Calculated properties

TiTaAlC (P63mc); DFT-r2SCAN; volume 14.0 Å³ per atom